Simulation summary

Ag2Al2SeS3 (C2), Mg on Al's site / r2SCAN with HSE06 band edges / unpaired electron count at charge 0 1 / unpaired electron count at charge -1 0.00
wurtzite aluminium nitride, gold interstitial / r2SCAN with HSE06 band edges (remark: further charges may be stable) / unpaired electron count at charge +3 2 / unpaired electron count at charge +1 0.00 / unpaired electron count at charge -1 0.00
Ba2CaUO6 (#12), oxygen vacancy defect, Wyckoff 8j, x = 0.04, y = 0.26, z = 0.31 / r2SCAN with HSE06 band edges (remark: further charges may be stable) / unpaired electron count at charge +2 0.00 / unpaired electron count at charge +1 1
pre-perovskite lead(II) titanate (#87), oxygen vacancy defect, 8h site at (0.26, 0.55, 0) / r2SCAN with HSE06 band edges / unpaired electron count at charge +2 0.00 / unpaired electron count at charge +1 1 / unpaired electron count at charge 0 0.00 / unpaired electron count at charge -1 1
CdBe2Se3 (#43), beryllium vacancy defect, Wyckoff site 8a, x = 0, y = 0, z = 0.5 / r2SCAN with HSE06 band edges (remark: further charges may be stable) / unpaired electron count at charge -1 1 / unpaired electron count at charge -2 0.00
calcium metagermanate (#2), substitutional aluminum impurity at the germanium site, Wyckoff 2i, at 0.48 0.44 0.81 in direct coordinates / r2SCAN with HSE06 band edges (remark: further charges may be stable) / unpaired electron count at charge +2 1 / unpaired electron count at charge 0 1 / unpaired electron count at charge -1 0.00
As2O5 (P212121), Cl on O's site, site 4a at 0.21 0.22 0.25 / r2SCAN with HSE06 band edges / unpaired electron count at charge +1 0.00 / unpaired electron count at charge 0 1 / unpaired electron count at charge -1 0.00
MgGa2Se2S2 (#166), substitutional zinc impurity at the gallium site / r2SCAN+rVV10 with HSE06 band edges / unpaired electron count at charge +1 0.00 / unpaired electron count at charge 0 1 / unpaired electron count at charge -1 0.00
MgZnSe2 (#122), interstitial selenium / r2SCAN+rVV10 with HSE06 band edges / unpaired electron count at charge +2 0.00 / unpaired electron count at charge +1 1 / unpaired electron count at charge 0 0.00 / unpaired electron count at charge -1 1
Y2ZnO4 (C2/m), O vacancy, site 4i at 0.08 0 0.65 / r2SCAN with HSE06 band edges (remark: further charges may be stable) / unpaired electron count at charge +2 0.00 / unpaired electron count at charge +1 1 / unpaired electron count at charge 0 0.00
Wadsley–Roth Nb9O21(PO4) (#82), substitutional molybdenum impurity at the niobium site, 8g site at (0.11, 0.22, -0.01) / r2SCAN with HSE06 band edges (remark: further charges may be stable; By its imaginary polar vibration the perfect crystal would distort at 0 K, and these numbers are for the undistorted form; Its formation energy is below zero at every Fermi level, so either the crystal takes up this defect in bulk, or a competing phase that would limit it isn't listed) / unpaired electron count at charge +1 0.00 / unpaired electron count at charge 0 1
K2Ag4S3 (#12), substitutional iron impurity at the silver site, Wyckoff 4i, at 0.49 0 0.62 in direct coordinates / r2SCAN with HSE06 band edges (remark: further charges may be stable) / unpaired electron count at charge +2 5 / unpaired electron count at charge +1 4
Ga3AlP4 (#215), aluminum vacancy defect / r2SCAN with HSE06 band edges / unpaired electron count at charge +3 0.00 / unpaired electron count at charge +1 0.00 / unpaired electron count at charge -1 2 / unpaired electron count at charge -2 1 / unpaired electron count at charge -3 0.00
NaBS2O8 (P2/c), B vacancy / r2SCAN with HSE06 band edges (remark: further charges may be stable) / unpaired electron count at charge +1 2 / unpaired electron count at charge 0 1 / unpaired electron count at charge -2 1 / unpaired electron count at charge -3 0.00
marcasite-type FeSe2 (Pnnm), S on Se's site / r2SCAN with HSE06 band edges / unpaired electron count at charge +1 1 / unpaired electron count at charge 0 0.00
La2CuGaSe5 (#36), lanthanum-on-gallium antisite defect / r2SCAN+rVV10 with HSE06 band edges / unpaired electron count at charge +1 1 / unpaired electron count at charge 0 0.00